compound; space group; case; method; remark; result; experiment
wurtzite CuCl; P63mc; -1% uniaxial strain along [1-100]; PBE+D3(BJ); -; calculated E_g 1.1 eV; unstrained CuCl (γ): band gap = 3.4 eV (direct)
tetragonal AgH2N; P4_2/ncm; -; MACE-MPA-0+D3(BJ) (machine-learned potential); -; wavenumber of the lowest-lying optical phonon at the Brillouin zone centre (negative if imaginary) -165.3 1/cm; -
monoclinic Ga2InBN4; Cm; -; DFT-PBEsol; -; average nearest-neighbor distance at the 4-coordinate Ga site 1.950 angstrom; -
tetragonal Zn4HgS5; I-4m2; -; MACE-MPA-0 (machine-learned potential); -; "elastic constant C44 39.36 GPa; VRH Poisson's ratio 0.320; v_L (polycrystal) 4.595 km/s; aggregate shear-wave velocity V_S 2.366 km/s; Debye characteristic temperature from elastic data 283.9 K"; -
monoclinic CrNb3Ti2N6; Cm; -; DFT-PBE; -; formation energy from the elements -1.1 eV/atom; -
monoclinic NbTaSc2O8; C2; in the unit cell of Y2TaNbO8; LAK; -; CBM effective mass 1.83 m_e; -
monoclinic Mn4CaEuP4; P2/m; -1.6% (001) biaxial strain; DFT-PBE; -; "DOS near E_F (about ±0.2 eV) 0.684 states/eV per atom; spin polarization near the Fermi level 26.95 %; maximum atom-resolved spin moment 6.420 μ_B; E_strain 5.891 meV/atom; average in-plane stress (σ_xx + σ_yy)/2 (tensile > 0) -3.324 GPa"; -
monoclinic ZnCdCl2Br2; Cm; +3% biaxial strain in (100), no Poisson relaxation; DFT (LDA); doubtful; direction-averaged hole mass m_h (harmonic mean) 1.512 m_e; -
rhombohedral CrNaSe2; R-3m; +3% (0001) biaxial strain; DFT-r2SCAN; -; (0001) out-of-plane strain -2.169 %; -
monoclinic Ir2NbZr; Pm; in the unit cell of ZrNbNi2; DFT-PBEsol; -; "DOS near E_F (about ±0.2 eV) 0.596 states/eV per atom; mean carrier speed at the Fermi energy 4.367 10⁵ m/s"; -
orthorhombic NbCrS4; Cmmm; +2% [001] uniaxial strain; DFT-PBEsol; -; "DOS near E_F (about ±0.2 eV) 0.487 states/eV per atom; spin polarization near the Fermi level 29.14 %; maximum atom-resolved spin moment 2.208 μ_B; E_strain 2.369 meV/atom; uniaxial stress (tension positive) 2.245 GPa"; -
orthorhombic Ru2NbTa; Pmmm; -; MACE-MPA-0 (machine-learned potential); -; formation energy from the elements -0.3 eV/atom; -
tetragonal HfSnO4; P-42_1m; -; LAK; -; calculated E_g (direct) 3.470 eV; -
In4P3As; Cm; +0.5% biaxial strain in the (010) plane; DFT-PBEsol; -; "E_strain 0.486 meV/atom; average in-plane stress (σ_xx + σ_yy)/2 (tensile > 0) 0.614 GPa"; -
epsilon-FeSi; -; under 4 GPa; DFT (LDA); -; wavenumber of the lowest-lying optical phonon at the Brillouin zone centre (negative if imaginary) 219.0 1/cm; -
tetragonal ZnSnO2; P4mm; -; HSE06@PBE; -; calculated E_g (direct) 2.451 eV; -